Formula & Case & Method & Remark & Lower bound of log10 of the oxidized-Ru-to-SiO₂ uptake-rate ratio at 250 °C & Upper limit of log10 of the uptake rate on oxidised Ru over that on SiO₂ at 250 °C \\
\hline
disordered RuO2 layer on Ru(0001), with 3.8 OH per nm² (a model of ruthenium's native oxide) versus amorphous SiO2 with 4.1 OH per nm² & initial uptake of MoCl5 after the inhibitor (dimethylamino)trimethylsilane (100 Pa; a full layer wherever it stays), precursor pressure of 10 Pa & transition-state theory on rev-vdW-DF2//r²SCAN+rVV10 (no better than guessing on published processes) & this method missed its lab check on sticking probabilities; first steps on ideal surfaces, not a film's selectivity; one patch of a glass that a learned potential made; the limits are for a further step that takes 1 s or no time; the slab has a lower form; this approach missed its lab check on selectivity; uptake on oxidised Ru may be too low & -0.9 & 5.2 \\